Simulation summary

When Fe5Si3 (Cmmm) is calculated with LDA, the D(E) averaged from about 0.4 eV below to about 0.4 eV above EF is 0.662 states/eV per atom, the spin polarization near the Fermi level is 8.57 %, the maximum local spin moment is 2.406 μB, the MAE per atom (> 0 for easy axis) is -0.006 meV per atom, the MAE density (easy axis if positive) is -0.103 MJ/m³ and the M_orb for the most magnetic atomic species is 0.010 μB. Measurements on Fe5Si3 (D8_8 (Mn5Si3 type), P63/mcm) find an ordered moment of 1.05 μB (for Fe, 0 K, 4d site).
When a TiCoGe(10-10) slab (P63mc) (6.9-Å-thick slab) is calculated with PET-OMat-S (machine-learned potential), the surface formation energy is 2.1 J/m².
When a neutral Ag vacancy defect (site 4 of 5) in Mg3Ag12Al (P4/mmm) (simulation box of 32 atoms) is calculated with rMS-RPBEl, the D(E) averaged from about 0.4 eV below to about 0.4 eV above EF is 0.294 states/eV per atom.
When a neutral Pt vacancy defect (site 2 of 3) in HfPt3S3Se5 (Cm) (pure-element reservoirs, 24-atom supercell) is calculated with PET-OMat-S (machine-learned potential) (remark: doubtful: it includes the strain energy of another functional's geometry), the formation energy is 3.1 eV.
When neutral H at an interstitial site in Ba2YAg3Bi4 (P-4m2) (simulation box of 30 atoms) is calculated with r2SCAN+D3(BJ), the D(E) averaged from about 0.4 eV below to about 0.4 eV above EF is 0.313 states/eV per atom.
When a Pb3S2Te(010) slab (C2/c) (13.0-Å-thick slab) is calculated with HSE06, the electron affinity χ is 3.6 eV.
We ran PET-OMAD-S (machine-learned potential) on a neutral S vacancy defect (site 2 of 4) in TaMoS4 (R3m) (pure-element reservoirs, 24-atom supercell) (remark: doubtful: it includes the strain energy of another functional's geometry) and found that its formation energy is 3.1 eV.
We ran rev-vdW-DF2 on a neutral O vacancy defect (next to 1 Mg, 1 Sn and 2 Zn) in MgSnZn2O4 (Pmm2) (simulation box of 32 atoms) and found that its calculated largest eigenvalue gap in the neighborhood of the Fermi level is 1.179 eV and its calculated ε(lowest unoccupied) − ε(highest occupied) is 1.179 eV.